Calculated properties

At the RPBE//rev-vdW-DF2 level, the reaction 3 AlH(CH3)2(g) + CoCl2(g) → CoAl(s) + 2 AlH(CH3)Cl(g) + 1/2 H2(g) + 4 CH3(g) (remark: this method missed its lab check, putting depositions too far uphill) shows a ΔE_rxn (electronic) of 2.01 eV, a Gibbs reaction energy at 200 °C, all gases at 1 bar each of 0.45 eV, a Gibbs reaction energy at 300 °C, all gases at 1 bar each of 0.19 eV and a Gibbs reaction energy at 400 °C, all gases at 1 bar each of -0.08 eV.
At the r²SCAN+rVV10//rev-vdW-DF2 level, the reaction MoO2F2(g) + 3 SiH4(g) → Mo(s) + SiF2(g) + 2 SiH3OH(g) + 2 H2(g) (remark: this method missed its lab check, putting depositions too far uphill) shows a ΔE_rxn (electronic) of -1.97 eV, a Gibbs reaction energy at 200 °C, all gases at 1 bar each of -2.57 eV, a Gibbs reaction energy at 300 °C, all gases at 1 bar each of -2.72 eV and a Gibbs reaction energy at 400 °C, all gases at 1 bar each of -2.88 eV.
According to r²SCAN+rVV10//rev-vdW-DF2, the reaction 1/2 [IrCl3]2(g) → Ir(s) + 3/2 Cl2(g) (remark: this method missed its lab check, putting depositions too far uphill) has a ΔE_rxn (electronic) of 0.87 eV, a Gibbs reaction energy at 200 °C, all gases at 1 bar each of 0.25 eV, a Gibbs reaction energy at 300 °C, all gases at 1 bar each of 0.13 eV and a Gibbs reaction energy at 400 °C, all gases at 1 bar each of 0.01 eV.
According to r²SCAN+rVV10//rev-vdW-DF2, the reaction Ru(CH2CHCH2)2(cod)(g) + 3 H2(g) → Ru(s) + 7 C2H4(g) (cod: 1,5-cyclooctadiene) (remark: this method missed its lab check, putting depositions too far uphill) has a ΔE_rxn (electronic) of 2.07 eV, a Gibbs reaction energy at 200 °C, all gases at 1 bar each of -1.13 eV, a Gibbs reaction energy at 300 °C, all gases at 1 bar each of -1.82 eV and a Gibbs reaction energy at 400 °C, all gases at 1 bar each of -2.48 eV.
At the r²SCAN+rVV10//rev-vdW-DF2 level, the reaction 1/2 [RhCl(CO)2]2(g) + 1/2 HCOOH(g) → Rh(s) + 1/2 CO2(g) + 2 CO(g) + HCl(g) (remark: this method missed its lab check, putting depositions too far uphill) shows a ΔE_rxn (electronic) of 1.78 eV, a Gibbs reaction energy at 200 °C, all gases at 1 bar each of -0.04 eV, a Gibbs reaction energy at 300 °C, all gases at 1 bar each of -0.37 eV and a Gibbs reaction energy at 400 °C, all gases at 1 bar each of -0.71 eV.
According to optB88-vdW//rev-vdW-DF2, the reaction 4 [Al(N(CH3)2)3]2(g) + Ta(CH3)3Cl2(g) → Al3Ta(s) + 3 Al(N(CH3)2)2(CH3)(g) + 2 Al(N(CH3)2)2Cl(g) + 7 HN(CH3)2(g) + 7 CH3NCH2(g) (remark: this method missed its lab check, putting depositions too far uphill) has a ΔE_rxn (electronic) of 18.30 eV, a Gibbs reaction energy at 200 °C, all gases at 1 bar each of 5.44 eV, a Gibbs reaction energy at 300 °C, all gases at 1 bar each of 2.95 eV and a Gibbs reaction energy at 400 °C, all gases at 1 bar each of 0.49 eV.
At the rev-vdW-DF2 level, the reaction 14 CuAl2(s) + Cu(P(CH3)3)(acac)(g) → 2/3 Al2O3(s) + 8/3 Al4C3(s) + 15 CuAl(s) + AlP(s) + 8 H2(g) (acac: acetylacetonate) (remark: this method missed its lab check, putting depositions too far uphill) shows a ΔE_rxn (electronic) of -9.52 eV, a Gibbs reaction energy at 200 °C, all gases at 1 bar each of -13.74 eV, a Gibbs reaction energy at 300 °C, all gases at 1 bar each of -14.25 eV and a Gibbs reaction energy at 400 °C, all gases at 1 bar each of -14.76 eV.
At the rev-vdW-DF2 level, the reaction Co(tmeda)Cl2(g) + 2 SiH3N(CH3)2(g) → CoSi2(s) + tmeda(g) + 2 HN(CH3)2(g) + H2(g) + 2 HCl(g) (tmeda: tetramethylethylenediamine) (remark: this method missed its lab check, putting depositions too far uphill) shows a ΔE_rxn (electronic) of -0.66 eV, a Gibbs reaction energy at 200 °C, all gases at 1 bar each of -2.36 eV, a Gibbs reaction energy at 300 °C, all gases at 1 bar each of -2.71 eV and a Gibbs reaction energy at 400 °C, all gases at 1 bar each of -3.05 eV.
According to r²SCAN+rVV10//rev-vdW-DF2, the reaction NiCp(NO)(g) + SiH2Cl2(g) → NiSi(s) + 2/3 CpH(g) + 1/3 C2H2(g) + CO(g) + 1/6 H2(g) + 1/2 N2(g) + 2 HCl(g) (remark: this method missed its lab check, putting depositions too far uphill) has a ΔE_rxn (electronic) of 0.33 eV, a Gibbs reaction energy at 200 °C, all gases at 1 bar each of -1.65 eV, a Gibbs reaction energy at 300 °C, all gases at 1 bar each of -2.02 eV and a Gibbs reaction energy at 400 °C, all gases at 1 bar each of -2.40 eV.
At the r²SCAN+rVV10//rev-vdW-DF2 level, the reaction MoO2Br2(g) + 10 SiH3Cl(g) → MoSi2(s) + SiBr2(g) + 5 SiCl2(g) + 2 SiO(g) + 15 H2(g) (remark: this method missed its lab check, putting depositions too far uphill) shows a ΔE_rxn (electronic) of 10.52 eV, a Gibbs reaction energy at 200 °C, all gases at 1 bar each of 2.75 eV, a Gibbs reaction energy at 300 °C, all gases at 1 bar each of 1.31 eV and a Gibbs reaction energy at 400 °C, all gases at 1 bar each of -0.15 eV.
According to RPBE//rev-vdW-DF2, the reaction 7 AlH3(N(CH3)3)(g) + TiF4(g) → Al3Ti(s) + 4 AlH2F(g) + 7 N(CH3)3(g) + 13/2 H2(g) (remark: this method missed its lab check, putting depositions too far uphill) has a ΔE_rxn (electronic) of 1.02 eV, a Gibbs reaction energy at 200 °C, all gases at 1 bar each of -5.49 eV, a Gibbs reaction energy at 300 °C, all gases at 1 bar each of -6.72 eV and a Gibbs reaction energy at 400 °C, all gases at 1 bar each of -7.95 eV.
At the rev-vdW-DF2 level, the reaction Ta(CH3)3Cl2(g) + 2 Si3H8(g) → TaSi2(s) + SiCl2(g) + 3 SiH3CH3(g) + 7/2 H2(g) (remark: this method missed its lab check, putting depositions too far uphill) shows a ΔE_rxn (electronic) of -2.46 eV, a Gibbs reaction energy at 200 °C, all gases at 1 bar each of -4.75 eV, a Gibbs reaction energy at 300 °C, all gases at 1 bar each of -5.19 eV and a Gibbs reaction energy at 400 °C, all gases at 1 bar each of -5.62 eV.